LDA predicts that Ga₄TeSe₂S (P3m1) has a directional harmonic mean hole mass ⟨1/m_h*⟩⁻¹ of 0.232 m0, an isotropic shear modulus μ (Hill approximation) of 19.09 GPa, a Hill Young's modulus E_H of 47.89 GPa, a c11 of 98.97 GPa and a c12 of 25.87 GPa.
PBEsol gives rutile nickelous fluoride a directional harmonic mean hole mass ⟨1/m_h*⟩⁻¹ of 5.779 m0 and a highest spin magnetic moment among all atomic sites of 1.562 μ_B. As measured, NiF2 (P42/mnm) has an ordered moment of 2 μB (tetragonal, for Ni, 23 K).
PBE predicts that Al₄B₃P₇ (Cm) (biaxial ε_∥ = -0.5%, (001) plane) (remark: doubtful) has a directional harmonic mean hole mass ⟨1/m_h*⟩⁻¹ of 0.355 m0.
PBEsol predicts that MgCd₂Se₂Te (P3m1) has a directional harmonic mean hole mass ⟨1/m_h*⟩⁻¹ of 0.266 m0.